Relaxed structures from a DFT study of these cases:
- H2 adsorbed on amorphous TiO2 with 4.1 OH per nm², carrying the product of O-H* + Mo(NtBu)2(NMe2)2 → O-Mo(NtBu)2(NMe2)* + HNMe2
- the reaction Mo(NtBu)2(NMe2)* + H2 → MoH(NtBu)2* + HNMe2 (with further changes of bonds) on amorphous TiO2 with 4.1 OH per nm², carrying the product of O-H* + Mo(NtBu)2(NMe2)2 → O-Mo(NtBu)2(NMe2)* + HNMe2
- the reaction Mo(NtBu)2(NMe2)* + H2 → MoH(NtBu)(NHtBu)(NMe2)* (with further changes of bonds) on amorphous TiO2 with 4.1 OH per nm², carrying the product of O-H* + Mo(NtBu)2(NMe2)2 → O-Mo(NtBu)2(NMe2)* + HNMe2

They can include metastable forms and reference structures, such as a clean host or a free molecule. Learned potentials proposed many of the starting structures, and made any amorphous part.

A slab (C10H29MoN3O75Ti36), relaxed in r2SCAN+rVV10 with the first 47 atoms held:
154
Lattice="13 0 0 -6.5 11.2583 0 0 0 30" pbc="T T F"
O 7.145 3.862 6
O -3.152 5.491 6.403
O 4.19 3.112 6.476
O 3.922 0.177 6.751
Ti 8.773 4.061 6.781
O -2.293 8.465 6.923
O 9.6 2.466 7.042
Ti 5.65 3.967 7.07
Ti -2.344 6.75 7.476
Ti 3.905 1.723 7.724
O 5.365 5.664 7.66
Ti -2.189 10.043 7.885
O -0.652 6.258 7.987
Ti 9.406 1.253 8.396
O 8.118 4.448 8.43
O 4.618 8.38 8.356
O 4.009 11.092 8.418
O 5.609 2.754 8.466
O 7.615 0.843 8.588
O 2.293 1.978 8.579
O -0.467 9.516 8.633
O -3.709 9.711 8.83
Ti 5.281 6.845 9.042
O 4.681 0.531 9.054
O -3.212 6.684 9.059
O 7.301 7.459 9.077
O 1.489 4.777 9.332
O 6.505 10.214 9.358
Ti 4.756 9.804 9.48
Ti 6.247 1.338 9.596
Ti 8.244 5.801 9.605
Ti 0.102 5.889 9.558
Ti -5.104 9.102 9.731
O 9.808 2.031 9.946
O 3.756 6.204 9.909
Ti 1.299 1.832 10.098
Ti 0.307 9.35 10.187
O 2.165 9.78 10.227
O -0.526 1.768 10.281
O 6.402 5.481 10.282
O 0.693 7.411 10.531
Ti 2.87 4.807 10.566
O -1.097 5.112 10.661
O 4.293 3.589 10.766
O 5.373 8.192 10.752
O -0.17 11.157 10.923
O 1.778 0.325 10.963
O 6.781 2.548 11.077
Ti 10.987 1.445 11.211
O 8.923 5.044 11.153
O -1.405 8.984 11.186
O 4.38 10.747 11.287
O 1.799 3.072 11.359
Ti 5.827 4.229 11.422
O -4.393 8.771 11.429
Ti -2.441 4.948 11.856
Ti 2.641 10.172 11.968
O 1.967 5.519 12.097
O 8.719 0.726 12.198
O 10.653 3.057 12.203
Ti 1.531 7.294 12.271
Ti -2.795 8.587 12.282
O 4.706 5.566 12.369
Ti 5.07 7.484 12.351
O 3.128 8.129 12.354
O 0.921 9.363 12.43
O -2.448 6.767 12.523
Ti -0.747 10.483 12.585
Ti 2.15 0.072 12.719
O -2.683 10.625 12.707
Ti 7.402 1.869 12.772
O 6.81 6.982 12.962
O 11.897 1.185 13.104
Ti 1.858 3.357 13.239
O 6.377 3.861 13.274
O 6.156 0.776 13.449
O 5.448 8.959 13.458
O 2.16 1.612 13.616
O -5.594 10.318 13.573
O -2.16 4.793 13.835
O 0.483 6.872 13.821
O -1.217 9.031 13.772
H 0.249 5.939 13.95
Ti 5.396 10.782 13.88
Ti -1.508 2.983 13.951
O 0.254 3.615 13.995
O -3.756 8.219 14.049
Ti 7.347 8.349 13.973
O 3.47 10.471 14.037
O 3.267 4 14.217
Ti 4.805 4.914 14.177
O 8.283 2.504 14.284
Ti -2.879 6.5 14.43
O 4.4 6.651 14.659
O 8.557 5.731 14.922
Ti 7.582 4.2 15.027
Ti -0.343 8.309 15.125
O 10.685 2.402 15.409
O 1.429 8.781 15.391
O -1.599 7.024 15.619
O 5.864 11.075 15.621
O 5.931 4.639 15.652
O 6.756 8.151 15.68
Ti 2.708 10.026 15.667
O 7.82 0.267 15.771
H 6.311 10.323 16.041
Ti 8.963 1.821 16.066
Ti 5.057 7.541 16.115
O 3.995 8.938 16.439
O -0.749 9.736 16.376
O 8.333 3.481 16.513
H -1.694 9.886 16.487
H 11.011 0.313 16.552
O 10.05 0.303 16.741
H 3.21 0.008 16.906
H 5.415 5.628 17.455
Mo 6.919 0.027 17.579
O 5.057 6.516 17.61
H -3.145 9.687 17.743
C -3.37 10.75 17.866
N 7.916 1.451 18.115
H 0.001 8.402 18.095
H 3.652 2.167 18.246
H 7.154 4.159 18.237
H -4.409 10.82 18.193
H 1.64 7.759 18.347
N 1.525 9.849 18.351
N 5.411 0.147 18.45
H 9.588 3.61 18.486
C 0.932 8.543 18.636
C 4.047 0.14 18.917
H 5.913 3.057 18.856
H 3.435 9.223 18.923
H 3.185 10.975 18.97
C 6.887 3.501 19.059
C 3.59 1.582 19.164
C 7.94 2.4 19.242
C 2.721 10.016 19.169
C 9.344 3.004 19.358
H 2.554 1.586 19.509
H 10.091 2.214 19.464
H 0.732 8.445 19.71
H 4.209 2.057 19.926
H 6.817 4.087 19.978
H -2.167 9.569 20.048
H 9.397 3.642 20.243
H 2.463 9.928 20.231
C -2.508 10.592 20.22
H 6.636 1.178 20.48
C 7.624 1.634 20.534
H -3.531 10.56 20.6
H 8.361 0.851 20.713
H -1.869 11.047 20.977
H 7.646 2.326 21.378

A slab (C10H29MoN3O75Ti36), relaxed in r2SCAN+rVV10 with the first 47 atoms held:
154
Lattice="13 0 0 -6.5 11.2583 0 0 0 30" pbc="T T F"
O 7.145 3.862 6
O -3.152 5.491 6.403
O 4.19 3.112 6.476
O 3.922 0.177 6.751
Ti 8.773 4.061 6.781
O -2.293 8.465 6.923
O 9.6 2.466 7.042
Ti 5.65 3.967 7.07
Ti -2.344 6.75 7.476
Ti 3.905 1.723 7.724
O 5.365 5.664 7.66
Ti -2.189 10.043 7.885
O -0.652 6.258 7.987
Ti 9.406 1.253 8.396
O 8.118 4.448 8.43
O 4.618 8.38 8.356
O 4.009 11.092 8.418
O 5.609 2.754 8.466
O 7.615 0.843 8.588
O 2.293 1.978 8.579
O -0.467 9.516 8.633
O -3.709 9.711 8.83
Ti 5.281 6.845 9.042
O 4.681 0.531 9.054
O -3.212 6.684 9.059
O 7.301 7.459 9.077
O 1.489 4.777 9.332
O 6.505 10.214 9.358
Ti 4.756 9.804 9.48
Ti 6.247 1.338 9.596
Ti 8.244 5.801 9.605
Ti 0.102 5.889 9.558
Ti -5.104 9.102 9.731
O 9.808 2.031 9.946
O 3.756 6.204 9.909
Ti 1.299 1.832 10.098
Ti 0.307 9.35 10.187
O 2.165 9.78 10.227
O -0.526 1.768 10.281
O 6.402 5.481 10.282
O 0.693 7.411 10.531
Ti 2.87 4.807 10.566
O -1.097 5.112 10.661
O 4.293 3.589 10.766
O 5.373 8.192 10.752
O -0.17 11.157 10.923
O 1.778 0.325 10.963
O 6.777 2.564 11.067
Ti 10.993 1.433 11.205
O 8.901 5.055 11.161
O 1.802 3.09 11.333
O -1.373 8.972 11.269
O 4.373 10.728 11.297
Ti 5.818 4.247 11.431
O -4.375 8.727 11.414
Ti -2.453 4.95 11.839
Ti 2.641 10.169 11.983
O 1.962 5.526 12.099
O 8.717 0.725 12.162
O 10.674 3.061 12.151
Ti 1.524 7.308 12.281
Ti -2.822 8.571 12.31
O 4.717 5.574 12.372
Ti 5.084 7.499 12.364
O 3.119 8.128 12.369
O 0.915 9.346 12.431
O -2.417 6.762 12.537
Ti -0.741 10.458 12.614
Ti 2.152 0.09 12.725
Ti 7.403 1.86 12.718
O -2.682 10.597 12.716
O 6.822 7.015 12.946
O 11.914 1.199 13.074
Ti 1.858 3.407 13.201
O 6.373 3.854 13.307
O 6.178 0.779 13.441
O 5.427 8.972 13.482
O -5.578 10.319 13.53
O 2.128 1.658 13.578
O -2.212 4.757 13.794
Ti -1.45 2.981 13.877
O 0.499 6.859 13.877
Ti 5.273 10.795 13.913
O 0.262 3.712 13.952
H 0.238 5.924 13.956
O -3.762 8.169 14.045
Ti 7.35 8.399 13.953
O -1.172 9.14 13.988
O 3.452 10.586 14.101
O 8.364 2.532 14.187
O 3.256 4.042 14.189
Ti 4.814 4.909 14.183
Ti -2.933 6.423 14.428
O 4.446 6.641 14.665
O 8.526 5.594 15.009
Ti 7.53 4.109 15.091
H -3.004 10.681 15.14
Ti -0.324 8.197 15.193
O 1.35 8.935 15.301
H 3.887 1.995 15.382
O 10.794 2.417 15.362
O -1.658 6.892 15.577
O 5.871 11.112 15.623
O 5.9 4.594 15.693
O 6.839 8.13 15.669
Ti 9.063 1.805 15.836
H -4.582 11.076 15.865
O 7.802 0.354 15.997
Ti 2.691 9.99 15.957
Ti 5.16 7.504 16.114
H 6.263 10.343 16.063
C -3.553 10.779 16.076
H 2.38 2.205 16.279
C 3.44 1.965 16.374
O 4.149 8.939 16.351
H 11.035 0.389 16.604
O 8.248 3.196 16.581
H -3.579 9.795 16.553
O 10.069 0.395 16.777
N 5.023 0.313 17.018
C 3.612 0.57 16.972
H 3.925 2.718 16.997
O -0.704 8.995 17.026
H 1.306 7.576 17.23
H -1.645 8.899 17.209
Mo 0.102 10.934 17.39
H 5.468 5.623 17.539
O 5.139 6.527 17.644
N 1.952 9.524 17.828
C 1.753 8.091 18.075
H 1.904 0.615 18.285
H 2.721 7.616 18.271
C 2.987 0.5 18.37
H 6.693 3.069 18.549
H 5.097 2.371 18.838
H -3.307 10.793 18.839
N 6.973 0.41 18.928
H 1.111 7.937 18.95
H 3.739 9.472 18.945
H 2.947 11.061 18.902
H 3.362 1.29 19.019
C 2.774 9.994 18.956
C 6.04 2.638 19.31
H 8.704 2.224 19.776
C 6.701 1.409 19.941
H 2.268 9.767 19.901
H 5.845 3.389 20.079
C 8.051 1.815 20.548
H 4.852 0.483 20.598
C 5.809 0.789 21.019
H 8.543 0.956 21.005
H 7.897 2.579 21.312
H -0.207 11.17 21.452
H 5.624 1.512 21.816

A slab (C8H24MoN2O75Ti36), relaxed in r2SCAN+rVV10 with the first 47 atoms held:
146
Lattice="13 0 0 -6.5 11.2583 0 0 0 30" pbc="T T F"
O 7.145 3.862 6
O -3.152 5.491 6.403
O 4.19 3.112 6.476
O 3.922 0.177 6.751
Ti 8.773 4.061 6.781
O -2.293 8.465 6.923
O 9.6 2.466 7.042
Ti 5.65 3.967 7.07
Ti -2.344 6.75 7.476
Ti 3.905 1.723 7.724
O 5.365 5.664 7.66
Ti -2.189 10.043 7.885
O -0.652 6.258 7.987
Ti 9.406 1.253 8.396
O 8.118 4.448 8.43
O 4.618 8.38 8.356
O 4.009 11.092 8.418
O 5.609 2.754 8.466
O 7.615 0.843 8.588
O 2.293 1.978 8.579
O -0.467 9.516 8.633
O -3.709 9.711 8.83
Ti 5.281 6.845 9.042
O 4.681 0.531 9.054
O -3.212 6.684 9.059
O 7.301 7.459 9.077
O 1.489 4.777 9.332
O 6.505 10.214 9.358
Ti 4.756 9.804 9.48
Ti 6.247 1.338 9.596
Ti 8.244 5.801 9.605
Ti 0.102 5.889 9.558
Ti -5.104 9.102 9.731
O 9.808 2.031 9.946
O 3.756 6.204 9.909
Ti 1.299 1.832 10.098
Ti 0.307 9.35 10.187
O 2.165 9.78 10.227
O -0.526 1.768 10.281
O 6.402 5.481 10.282
O 0.693 7.411 10.531
Ti 2.87 4.807 10.566
O -1.097 5.112 10.661
O 4.293 3.589 10.766
O 5.373 8.192 10.752
O -0.17 11.157 10.923
O 1.778 0.325 10.963
O 6.777 2.568 11.063
Ti 10.99 1.435 11.202
O 8.919 5.049 11.156
O -1.394 8.975 11.24
O 1.796 3.082 11.346
O 4.377 10.739 11.273
Ti 5.815 4.249 11.435
O -4.385 8.757 11.431
Ti -2.442 4.948 11.853
Ti 2.651 10.157 11.956
O 1.967 5.522 12.097
O 8.728 0.717 12.166
O 10.672 3.051 12.182
Ti 1.526 7.301 12.278
Ti -2.814 8.577 12.314
O 4.704 5.596 12.359
Ti 5.078 7.513 12.368
O 3.128 8.14 12.361
O 0.924 9.353 12.422
O -2.438 6.76 12.545
Ti -0.745 10.458 12.613
Ti 2.161 0.087 12.726
Ti 7.403 1.845 12.707
O -2.69 10.601 12.726
O 6.803 7.004 12.997
O 11.936 1.184 13.079
Ti 1.87 3.39 13.222
O 6.36 3.886 13.298
O 6.166 0.778 13.432
O 5.453 9.008 13.459
O 2.2 1.645 13.586
O -5.57 10.349 13.624
O -2.162 4.768 13.819
O 0.478 6.851 13.823
Ti -1.481 2.977 13.917
H 0.227 5.918 13.925
O -1.174 9.098 13.896
Ti 5.418 10.818 13.925
O 0.27 3.631 13.986
Ti 7.339 8.379 14.008
O 3.472 10.55 14.048
O -3.769 8.174 14.07
O 8.314 2.521 14.189
O 3.268 4.049 14.2
Ti 4.804 4.963 14.176
Ti -2.899 6.45 14.45
O 4.403 6.702 14.649
O 8.574 5.604 15.012
Ti 7.526 4.14 15.064
Ti -0.309 8.246 15.182
O 10.697 2.346 15.345
O 1.455 8.791 15.31
O -1.608 6.939 15.594
Ti 2.699 10.052 15.641
O 5.911 4.674 15.664
O 6.745 8.156 15.696
O 5.845 11.134 15.662
O 7.775 0.219 15.85
H 2.485 0.917 15.948
Ti 8.95 1.758 15.867
Ti 5.031 7.576 16.136
H 6.375 10.46 16.113
H 3.828 2.987 16.319
O 3.972 8.979 16.442
O 8.176 3.212 16.551
H 10.914 0.345 16.742
O -0.632 9.348 16.72
O 9.943 0.32 16.809
C 2.357 0.812 17.026
H -1.465 9.175 17.173
H 1.437 1.326 17.314
H -4.245 11.009 17.269
N 4.738 0.692 17.356
C 3.725 2.885 17.398
Mo 6.386 0.152 17.467
H 5.381 5.638 17.454
O 5.017 6.524 17.599
H 2.853 3.458 17.72
C 3.557 1.413 17.769
H 4.616 3.295 17.875
N 7.231 1.183 18.582
H 9.469 2.735 18.779
H 7.192 3.842 18.793
H -0.447 10.449 18.826
C 3.379 1.252 19.281
H 3.296 0.197 19.545
H 9.69 1.155 19.557
H 2.475 1.771 19.607
C 9.196 2.124 19.641
C 7.675 1.946 19.717
C 6.985 3.315 19.725
H 4.235 1.671 19.81
H 5.906 3.202 19.836
H 9.553 2.629 20.54
H 7.356 3.915 20.558
H 7.805 0.181 20.971
H 6.232 0.986 21.025
C 7.309 1.152 20.976
H 7.624 1.707 21.862

A slab (C10H31MoN3O75Ti36), relaxed in r2SCAN+rVV10 with the first 47 atoms held:
156
Lattice="13 0 0 -6.5 11.2583 0 0 0 30" pbc="T T F"
O 7.145 3.862 6
O -3.152 5.491 6.403
O 4.19 3.112 6.476
O 3.922 0.177 6.751
Ti 8.773 4.061 6.781
O -2.293 8.465 6.923
O 9.6 2.466 7.042
Ti 5.65 3.967 7.07
Ti -2.344 6.75 7.476
Ti 3.905 1.723 7.724
O 5.365 5.664 7.66
Ti -2.189 10.043 7.885
O -0.652 6.258 7.987
Ti 9.406 1.253 8.396
O 8.118 4.448 8.43
O 4.618 8.38 8.356
O 4.009 11.092 8.418
O 5.609 2.754 8.466
O 7.615 0.843 8.588
O 2.293 1.978 8.579
O -0.467 9.516 8.633
O -3.709 9.711 8.83
Ti 5.281 6.845 9.042
O 4.681 0.531 9.054
O -3.212 6.684 9.059
O 7.301 7.459 9.077
O 1.489 4.777 9.332
O 6.505 10.214 9.358
Ti 4.756 9.804 9.48
Ti 6.247 1.338 9.596
Ti 8.244 5.801 9.605
Ti 0.102 5.889 9.558
Ti -5.104 9.102 9.731
O 9.808 2.031 9.946
O 3.756 6.204 9.909
Ti 1.299 1.832 10.098
Ti 0.307 9.35 10.187
O 2.165 9.78 10.227
O -0.526 1.768 10.281
O 6.402 5.481 10.282
O 0.693 7.411 10.531
Ti 2.87 4.807 10.566
O -1.097 5.112 10.661
O 4.293 3.589 10.766
O 5.373 8.192 10.752
O -0.17 11.157 10.923
O 1.778 0.325 10.963
O 6.782 2.547 11.079
Ti 10.988 1.443 11.212
O 8.919 5.043 11.153
O -1.409 8.984 11.181
O 4.378 10.746 11.288
O 1.798 3.073 11.36
Ti 5.825 4.23 11.424
O -4.398 8.769 11.431
Ti -2.442 4.948 11.852
Ti 2.643 10.162 11.972
O 1.966 5.522 12.097
O 8.718 0.717 12.201
O 10.649 3.058 12.2
Ti 1.529 7.295 12.27
Ti -2.798 8.585 12.278
O 4.701 5.569 12.362
Ti 5.072 7.486 12.353
O 3.126 8.133 12.354
O 0.916 9.36 12.425
O -2.454 6.767 12.518
Ti -0.751 10.484 12.58
Ti 2.148 0.073 12.721
O -2.684 10.624 12.706
Ti 7.405 1.86 12.766
O 6.81 6.98 12.963
O 11.895 1.186 13.1
Ti 1.86 3.354 13.241
O 6.363 3.863 13.282
O 6.154 0.771 13.456
O 5.453 8.963 13.453
O 2.167 1.613 13.62
O -5.587 10.319 13.577
O -2.137 4.803 13.824
O 0.473 6.868 13.817
O -1.221 9.027 13.763
Ti -1.504 2.983 13.942
H 0.232 5.935 13.939
Ti 5.373 10.783 13.888
O 0.259 3.614 13.998
O -3.755 8.208 14.05
Ti 7.35 8.356 13.965
O 3.478 10.477 14.065
O 3.266 4.004 14.221
Ti 4.798 4.923 14.171
O 8.286 2.511 14.266
Ti -2.875 6.495 14.429
O 4.393 6.663 14.644
O 8.58 5.7 14.937
Ti 7.567 4.193 15.027
Ti -0.341 8.307 15.107
O 10.672 2.424 15.396
O 1.429 8.785 15.362
O -1.595 7.031 15.62
O 5.876 11.098 15.617
O 5.923 4.669 15.652
O 6.775 8.138 15.673
Ti 2.705 10.015 15.722
O 7.843 0.256 15.76
H 5.517 1.241 15.987
Ti 8.958 1.804 16.044
Ti 5.077 7.528 16.105
H 6.32 10.353 16.051
O 4.037 8.933 16.433
O -0.766 9.75 16.37
H 11.036 0.356 16.521
O 8.261 3.432 16.52
H 5.388 1.615 16.631
H -1.707 9.803 16.57
O 10.08 0.338 16.738
H 5.406 5.626 17.446
O 5.055 6.514 17.613
H -3.308 10.846 17.589
Mo 0.433 11.209 17.598
H 0.311 8.251 17.797
N 7.909 1.375 18.145
H 1.974 7.704 18.109
N 1.743 9.789 18.114
H 6.966 3.914 18.243
H -2.81 9.234 18.185
H 9.49 3.644 18.444
C 1.212 8.445 18.37
C -3.144 10.232 18.478
N -0.877 11.079 18.745
H 3.606 9.235 18.892
H 3.296 10.981 18.884
H 3.669 1.657 19.015
H -4.106 10.119 18.983
C 2.849 10.008 19.051
H 5.89 2.848 19.171
C 6.862 3.343 19.163
H 10.153 2.232 19.294
C 7.986 2.303 19.281
C 9.36 2.983 19.299
H 0.969 8.337 19.433
C -2.133 10.898 19.423
C 3.828 1.002 19.874
H 6.911 4.025 20.015
H 2.48 9.929 20.08
H 9.461 3.576 20.211
H -1.509 9.023 20.316
H 2.874 0.87 20.387
H 6.88 0.958 20.585
H 4.525 1.487 20.558
C 7.807 1.529 20.594
C -1.886 9.994 20.638
H 8.639 0.844 20.756
H -2.818 9.844 21.187
H -1.155 10.447 21.31
H 7.778 2.236 21.426

A slab (C10H29MoN3O75Ti36), relaxed in r2SCAN+rVV10 with the first 47 atoms held:
154
Lattice="13 0 0 -6.5 11.2583 0 0 0 30" pbc="T T F"
O 7.145 3.862 6
O -3.152 5.491 6.403
O 4.19 3.112 6.476
O 3.922 0.177 6.751
Ti 8.773 4.061 6.781
O -2.293 8.465 6.923
O 9.6 2.466 7.042
Ti 5.65 3.967 7.07
Ti -2.344 6.75 7.476
Ti 3.905 1.723 7.724
O 5.365 5.664 7.66
Ti -2.189 10.043 7.885
O -0.652 6.258 7.987
Ti 9.406 1.253 8.396
O 8.118 4.448 8.43
O 4.618 8.38 8.356
O 4.009 11.092 8.418
O 5.609 2.754 8.466
O 7.615 0.843 8.588
O 2.293 1.978 8.579
O -0.467 9.516 8.633
O -3.709 9.711 8.83
Ti 5.281 6.845 9.042
O 4.681 0.531 9.054
O -3.212 6.684 9.059
O 7.301 7.459 9.077
O 1.489 4.777 9.332
O 6.505 10.214 9.358
Ti 4.756 9.804 9.48
Ti 6.247 1.338 9.596
Ti 8.244 5.801 9.605
Ti 0.102 5.889 9.558
Ti -5.104 9.102 9.731
O 9.808 2.031 9.946
O 3.756 6.204 9.909
Ti 1.299 1.832 10.098
Ti 0.307 9.35 10.187
O 2.165 9.78 10.227
O -0.526 1.768 10.281
O 6.402 5.481 10.282
O 0.693 7.411 10.531
Ti 2.87 4.807 10.566
O -1.097 5.112 10.661
O 4.293 3.589 10.766
O 5.373 8.192 10.752
O -0.17 11.157 10.923
O 1.778 0.325 10.963
O 6.777 2.564 11.067
Ti 10.993 1.433 11.205
O 8.9 5.055 11.161
O 1.802 3.09 11.333
O -1.373 8.971 11.27
O 4.373 10.728 11.297
Ti 5.818 4.247 11.431
O -4.376 8.727 11.414
Ti -2.453 4.95 11.839
Ti 2.641 10.169 11.983
O 1.962 5.526 12.099
O 8.718 0.724 12.162
O 10.674 3.061 12.15
Ti 1.523 7.308 12.281
Ti -2.823 8.571 12.31
O 4.717 5.573 12.372
Ti 5.083 7.499 12.364
O 3.119 8.127 12.369
O 0.915 9.346 12.431
O -2.417 6.762 12.537
Ti -0.741 10.457 12.614
Ti 2.151 0.089 12.724
Ti 7.404 1.86 12.718
O -2.683 10.596 12.716
O 6.821 7.014 12.946
O 11.913 1.198 13.074
Ti 1.858 3.406 13.201
O 6.373 3.854 13.307
O 6.178 0.779 13.441
O 5.426 8.971 13.482
O -5.579 10.318 13.528
O 2.126 1.657 13.578
O -2.213 4.757 13.794
Ti -1.45 2.981 13.877
O 0.497 6.858 13.877
Ti 5.273 10.794 13.912
O 0.262 3.712 13.952
H 0.237 5.923 13.955
O -3.762 8.169 14.044
Ti 7.349 8.398 13.953
O -1.172 9.14 13.99
O 3.452 10.585 14.101
O 8.365 2.533 14.185
O 3.256 4.04 14.189
Ti 4.814 4.908 14.183
Ti -2.934 6.422 14.427
O 4.445 6.64 14.666
O 8.525 5.595 15.009
Ti 7.53 4.109 15.091
H -3.003 10.682 15.131
Ti -0.325 8.196 15.194
O 1.349 8.933 15.301
H 3.857 2.006 15.396
O 10.795 2.418 15.362
O -1.659 6.892 15.577
O 5.87 11.111 15.622
O 5.899 4.592 15.693
O 6.838 8.129 15.669
Ti 9.063 1.805 15.835
H -4.584 11.065 15.857
O 7.801 0.356 15.992
Ti 2.692 9.989 15.954
Ti 5.159 7.502 16.115
H 6.263 10.341 16.061
C -3.553 10.772 16.067
H 2.35 2.184 16.299
C 3.414 1.959 16.388
O 4.147 8.938 16.352
H -3.576 9.784 16.537
H 11.035 0.389 16.604
O 8.248 3.196 16.58
O 10.068 0.395 16.776
N 5.02 0.316 17.007
C 3.606 0.559 16.97
H 3.89 2.712 17.018
O -0.709 8.998 17.026
H 1.3 7.578 17.23
H -1.654 8.912 17.195
Mo 0.098 10.936 17.381
H 5.467 5.62 17.538
O 5.139 6.525 17.644
N 1.949 9.526 17.826
C 1.749 8.093 18.074
H 1.905 0.57 18.293
H 2.717 7.617 18.269
C 2.99 0.466 18.371
H 6.651 3.061 18.512
H 5.066 2.356 18.842
H -3.291 10.756 18.828
N 6.967 0.412 18.92
H 1.109 7.939 18.95
H 3.732 9.474 18.948
H 2.943 11.062 18.9
H 3.36 1.253 19.027
C 2.768 9.996 18.956
C 6.016 2.635 19.292
H 8.691 2.251 19.719
C 6.698 1.42 19.925
H 2.259 9.772 19.9
H 5.832 3.395 20.054
C 8.054 1.845 20.506
H 4.868 0.483 20.619
C 5.829 0.803 21.023
H 8.561 0.997 20.966
H 7.904 2.618 21.264
H -0.172 11.194 21.458
H 5.648 1.534 21.814

A slab (C10H31MoN3O75Ti36), relaxed in r2SCAN+rVV10 with the first 47 atoms held:
156
Lattice="13 0 0 -6.5 11.2583 0 0 0 30" pbc="T T F"
O 7.145 3.862 6
O -3.152 5.491 6.403
O 4.19 3.112 6.476
O 3.922 0.177 6.751
Ti 8.773 4.061 6.781
O -2.293 8.465 6.923
O 9.6 2.466 7.042
Ti 5.65 3.967 7.07
Ti -2.344 6.75 7.476
Ti 3.905 1.723 7.724
O 5.365 5.664 7.66
Ti -2.189 10.043 7.885
O -0.652 6.258 7.987
Ti 9.406 1.253 8.396
O 8.118 4.448 8.43
O 4.618 8.38 8.356
O 4.009 11.092 8.418
O 5.609 2.754 8.466
O 7.615 0.843 8.588
O 2.293 1.978 8.579
O -0.467 9.516 8.633
O -3.709 9.711 8.83
Ti 5.281 6.845 9.042
O 4.681 0.531 9.054
O -3.212 6.684 9.059
O 7.301 7.459 9.077
O 1.489 4.777 9.332
O 6.505 10.214 9.358
Ti 4.756 9.804 9.48
Ti 6.247 1.338 9.596
Ti 8.244 5.801 9.605
Ti 0.102 5.889 9.558
Ti -5.104 9.102 9.731
O 9.808 2.031 9.946
O 3.756 6.204 9.909
Ti 1.299 1.832 10.098
Ti 0.307 9.35 10.187
O 2.165 9.78 10.227
O -0.526 1.768 10.281
O 6.402 5.481 10.282
O 0.693 7.411 10.531
Ti 2.87 4.807 10.566
O -1.097 5.112 10.661
O 4.293 3.589 10.766
O 5.373 8.192 10.752
O -0.17 11.157 10.923
O 1.778 0.325 10.963
O 6.774 2.568 11.061
Ti 10.994 1.426 11.205
O 8.903 5.043 11.155
O -1.4 8.979 11.229
O 4.366 10.726 11.282
O 1.802 3.081 11.351
Ti 5.813 4.258 11.438
O -4.384 8.76 11.429
Ti -2.45 4.943 11.838
Ti 2.646 10.141 11.957
O 1.987 5.529 12.097
O 8.731 0.701 12.158
O 10.678 3.053 12.158
Ti 1.536 7.304 12.27
Ti -2.815 8.576 12.31
O 4.731 5.614 12.372
Ti 5.103 7.54 12.387
O 3.131 8.155 12.381
O 0.913 9.342 12.415
O -2.454 6.759 12.528
Ti -0.754 10.464 12.601
Ti 2.158 0.101 12.736
Ti 7.409 1.826 12.684
O -2.686 10.611 12.728
O 6.822 7.06 12.989
O 11.921 1.182 13.074
Ti 1.896 3.39 13.223
O 6.364 3.885 13.306
O 6.183 0.762 13.446
O 5.443 9.047 13.488
O 2.22 1.657 13.62
O -5.513 10.356 13.657
O -2.152 4.77 13.788
O 0.472 6.823 13.803
Ti -1.44 2.97 13.876
H 0.233 5.885 13.894
O -1.189 9.081 13.874
O 0.295 3.666 13.967
Ti 7.365 8.437 14.013
Ti 5.256 10.83 14.003
O 8.351 2.519 14.13
O -3.756 8.162 14.077
O 3.286 4.07 14.204
Ti 4.828 4.967 14.185
O 3.442 10.651 14.227
Ti -2.904 6.425 14.431
O 4.452 6.704 14.673
O 8.581 5.562 15.011
Ti 7.536 4.101 15.051
Ti -0.317 8.203 15.122
O 10.752 2.387 15.323
O 1.434 8.787 15.296
O -1.602 6.901 15.576
O 5.933 4.642 15.681
O 6.81 8.174 15.712
O 5.861 11.183 15.699
Ti 9.018 1.724 15.777
O 7.759 0.251 15.973
H 2.392 0.568 15.953
H 3.863 2.537 16.019
Ti 2.601 9.98 15.98
Ti 5.113 7.571 16.149
H 6.451 10.53 16.098
O 8.201 3.125 16.521
O 4.069 8.964 16.485
H -2.101 10.844 16.608
H 10.985 0.41 16.671
O -0.726 9.264 16.694
O 10.018 0.429 16.831
C 2.328 0.582 17.043
C 3.848 2.564 17.108
N 4.736 0.302 17.247
H 1.464 1.194 17.309
H -1.414 8.896 17.257
H 3.053 3.247 17.421
H 5.434 5.621 17.426
H -4.347 10.822 17.407
H 4.805 2.952 17.452
H 0.895 7.826 17.514
O 5.095 6.509 17.62
Mo 0.085 11.161 17.634
C 3.605 1.162 17.656
N 1.785 9.715 17.956
H 2.451 7.758 18.344
C 1.506 8.306 18.269
H 6.805 3.825 18.496
N 6.981 1.179 18.707
H 9.122 2.796 18.755
H 2.964 11.19 18.902
H -0.339 10.209 18.985
H 3.558 9.539 19.083
C 2.658 10.165 19.053
C 3.489 1.162 19.176
H 0.983 8.233 19.23
H 3.295 0.154 19.546
H 2.672 1.817 19.488
H 5.469 3.306 19.547
C 6.547 3.441 19.484
H 4.411 1.516 19.63
C 7.304 2.133 19.747
C 8.81 2.433 19.732
H 9.395 1.557 20.001
H 2.134 10.065 20.011
H 6.843 4.177 20.233
H 9.009 3.213 20.469
H 5.845 1.307 21.141
C 6.911 1.526 21.098
H 7.459 0.6 21.272
H 7.155 2.233 21.893
